| Formula | System | Functional | Remark | Result |
|---|---|---|---|---|
| amorphous SiO2 with 4.1 OH per nm² | reaction O-[C4H12NSi]* + MoO2Cl2 → O-MoOCl2(O[C4H12NSi])* at a full inhibitor layer of bis(dimethylamino)dimethylsilane (bound by SiMe2(NMe2)2 + H* → SiC4H12N* + C2H7N; 2.1 per nm²), less one molecule per cell,, 1.45 nm² cell | HSE06-D3(BJ)//r2SCAN+rVV10 | not checked against measurements; from a constrained structure, not a true saddle; one patch of a glass that a learned potential made; the reference layer relaxed to a lower form; the slab has a lower form | ETS relative to the separated reactants 0.98 eV; activation barrier from the adsorbed state 1.69 eV |
| Ru(0001) (clean surface) | reaction Hf(OtBu)4 → C16H35HfO4* + H* (by C-H scission; Hf(OtBu)4 = tetrakis(tert-butoxo)hafnium) at a full inhibitor layer of butanal (bound by butanal → C4H7O* + ½ H2; 3.8 per nm²), less one molecule per cell,, supercell area of 1.57 nm² | r2SCAN+rVV10 | not checked against measurements | ETS relative to the separated reactants -0.28 eV; activation barrier from the adsorbed state 0.99 eV; ETS(inhibited) − ETS(uninhibited), each at its best site 2.04 eV; energy change of reaction from isolated reactants to adsorbed products -1.01 eV |
| amorphous TiO2 with 4.1 OH per nm² | reaction O-H* + Ru(EtCp)2 → O-Ru(EtCp)* + EtCpH (Ru(EtCp)2 = bis(ethylcyclopentadienyl)ruthenium) at a full inhibitor layer of bis(dimethylamino)dimethylsilane (bound by SiMe2(NMe2)2 + H* → SiC4H12N* + C2H7N; 2.0 per nm²), less one molecule per cell,, 1.46 nm² cell | HSE06-D3(BJ)//r2SCAN+rVV10 | not checked against measurements; from a constrained structure, not a true saddle; one patch of a glass that a learned potential made | ETS relative to the separated reactants 0.20 eV; activation barrier from the adsorbed state 1.36 eV; ETS(inhibited) − ETS(uninhibited), each at its best site -0.14 eV |
| amorphous Al2O3 with 7.2 OH/nm² | reaction O-H* + butanal → O-(butanal·H)*, supercell area of 1.11 nm² | r2SCAN+rVV10 | this method missed its lab check on barriers; one patch of a glass that a learned potential made; other bonds change too; the slab has a lower form | ETS relative to the separated reactants -0.19 eV |
| bare TiN(100) | reaction Ru(dmbd)(CO)3 → Ru(dmbd)(CO)2* + CO* (Ru(dmbd)(CO)3 = tricarbonyl(2,3-dimethylbutadiene)ruthenium) at a full inhibitor layer of acetic acid (bound by AcOH → C2H3O2* + ½ H2; 5.6 per nm²), 1.78 nm² cell | r2SCAN+rVV10 | not checked against measurements; from a constrained structure, not a true saddle | ETS relative to the separated reactants 2.86 eV; ETS(inhibited) − ETS(uninhibited), each at its best site 3.85 eV |
| FSG (SiOF) with 7 at.% F (modeled as Si36F8O68) | reaction Si-O + H2 → Si-H + H-O of one molecule with one Si-O bond, one 1.62 Å Si-O bond singled out for a low TS, attacked Si center bearing 1 F and 3 O, outgoing O attached to 2 Si with its other bond 135° from the one that breaks | rev-vdW-DF2 on r2SCAN+rVV10 geometries | barely checked against measurements; the glass is a bond-switching model; probably about 0.2 eV too low, to judge by coupled cluster on molecules | barrier height ΔE‡ relative to the infinitely separated molecule and glass 2.25 eV; Ea (from the molecule's lowest state next to the bond) 2.37 eV |
| NH2/NH-terminated amorphous Si3N4 (4.3 NH2/nm², 4.3 NH/nm²) | reaction N-H* + MoOF4 → N-MoOF3* + HF at a full inhibitor layer of acetylacetone (enol) (bound by Hacac + NH2* → C5H7O2* + NH3; 3.4 per nm²), less one molecule per cell,, supercell area of 1.16 nm² | r2SCAN+rVV10 | not checked against measurements; its edge-sharing tetrahedra may be unusually reactive; one patch of a glass that a learned potential made; the slab has a lower form | ETS relative to the separated reactants 0.59 eV; activation barrier from the adsorbed state 1.90 eV; ETS(inhibited) − ETS(uninhibited), each at its best site 1.26 eV; ΔE_rxn (separated reactants → separated products) 0.03 eV |
| amorphous HfO2 with 6.7 OH/nm² | reaction O-[C3H9Si]* + Hf(NMe2)4 → O-Hf(NMe2)3* + [C3H9Si]NMe2 (Hf(NMe2)4 = tetrakis(dimethylamido)hafnium) at a full inhibitor layer of (dimethylamino)trimethylsilane (bound by SiMe3(NMe2) + H* → SiC3H9* + C2H7N; 2.5 per nm²), supercell area of 1.19 nm² | HSE06-D3(BJ)//r2SCAN+rVV10 | not checked against measurements; an unconfirmed saddle; one patch of a glass that a learned potential made; other bonds change too | ETS relative to the separated reactants 0.96 eV; activation barrier from the adsorbed state 2.02 eV |
| Mo(110) (clean surface) | reaction [C4H9S]* + Mo(NtBu)2(NMe2)2 → NMe2* + [C4H9S]Mo(NtBu)2(NMe2) (Mo(NtBu)2(NMe2)2 = bis(tert-butylimido)bis(dimethylamido)molybdenum) at a full inhibitor layer of butanethiol (bound by BuSH → C4H9S* + ½ H2; 5.9 per nm²), less one molecule per cell,, supercell area of 1.54 nm² | r2SCAN+rVV10 | not checked against measurements; an inhibitor lifts off the surface, over an unknown barrier; from a constrained structure, not a true saddle | ETS relative to the separated reactants 5.62 eV |
| W(110) (clean surface) | reaction HfCl4 → HfCl3* + Cl* at a full inhibitor layer of butyltrihydroxysilane (bound by Si(nBu)(OH)3 → SiC4H11O3* + ½ H2; 5.4 per nm²), less one molecule per cell,, supercell area of 1.48 nm² | rev-vdW-DF2//r2SCAN+rVV10 | not checked against measurements; the inhibitors move aside, over an unknown barrier; the reference layer relaxed to a lower form; the top may be a constrained point on the way into the layer | ETS relative to the separated reactants 1.98 eV; ETS(inhibited) − ETS(uninhibited), each at its best site 4.60 eV |
| Cu(111) (clean surface) | reaction Zr(NMe2)4 → C8H23N4Zr* + H* (by C-H scission; Zr(NMe2)4 = tetrakis(dimethylamido)zirconium) at a full inhibitor layer of butanethiol (bound by BuSH → C4H9S* + ½ H2; 6.1 per nm²), supercell area of 1.48 nm² | rev-vdW-DF2//r2SCAN+rVV10 | not checked against measurements; a surface atom is drawn up, over an unknown barrier; from a constrained structure, not a true saddle | ETS relative to the separated reactants 2.88 eV; activation barrier from the adsorbed state 3.31 eV; ETS(inhibited) − ETS(uninhibited), each at its best site 3.56 eV |
| a-Si2N2O (1.7 NH2 nm⁻², 3.4 OH nm⁻², 3.4 NH nm⁻²) | etch step (*NH)2(*O)Si(OH) + HCl(g) → (*NH)(*O)SiCl(OH) + *NH2 (HCl breaking the Si-N back bond), site: Si, initial bonds: O 1.62 Å, O 1.66 Å, N 1.70 Å, N 1.73 Å, bond broken: 1.73 Å, cell area: 1.18 nm² | RPBE//r2SCAN+rVV10 | r2SCAN+rVV10 missed its lab check on barriers; a higher saddle may lie on the way; its edge-sharing tetrahedra may be unusually reactive; one patch of a glass that a learned potential made; one site of one small amorphous model; the saddle covers only a later part of the step; the surface is metastable, as it has a lower form | TS energy relative to isolated reactants 0.52 eV |